Computed values

According to hybrid DFT (HSE06), the (10-10) surface of BaPdO3 (space group P63mc) (19.6 Å film) has an electron affinity (EA) of 1.65 eV. At the HSEsol level, ScTlGeCl6(11-20) surface (space group P312, no. 149) (10.0-Å-thick slab) shows an electron affinity (EA) of 3.02 eV. At the r2SCAN+rVV10 level, Ga2BN2P(100) surface (space group Imm2, no. 44) (9.6-Å-thick slab) shows an electron affinity (EA) of 3.63 eV. According to HISS, FrTlCl3(110) surface (space group Fm-3m, no. 225) (7.8-Å-thick slab) has an electron affinity (EA) of 4.01 eV. According to DFT (PBEsol), K2MgH4(100) surface (space group I4/mmm, no. 139) (10.0-Å-thick slab) has an electron affinity (EA) of 0.89 eV. At the DFT (r2SCAN) level, the (11-20) surface of In2GaNSb2 (space group P3m1) (8.2 Å film) shows an electron affinity (EA) of 4.43 eV. At the hybrid DFT (HSE06) level, LiC2HO2(010) surface (space group P-1, no. 2) (9.4-Å-thick slab) shows an electron affinity (EA) of 2.63 eV. At the DFT (LDA) level, anti-CdCl2-type cesium monoxide(11-20) surface (space group R-3m, no. 166) (8.3-Å-thick slab) shows an electron affinity (EA) of 1.68 eV. As measured, Cs2O (R-3m) has an electron affinity of 0.6 eV. According to DFT (r2SCAN), Na2AgCl3(100) surface (space group I4/mmm, no. 139) (7.8-Å-thick slab) has an electron affinity (EA) of 2.48 eV. At the DFT (PBEsol) level, the (11-20) surface of LaSF (space group P-6m2) (12.3 Å film) shows an electron affinity (EA) of 3.33 eV. At the DFT (r2SCAN) level, TiRuO3(110) surface (space group P2_1/m, no. 11) (10.8-Å-thick slab) shows an electron affinity (EA) of 4.30 eV. According to DFT (LDA), a Zn substitutional on Al (6-fold site) in a sheet of aluminium sulphide (Al2S3) (1 out of 8) (remark: doubtful) has an electron affinity (EA) of 6.58 eV.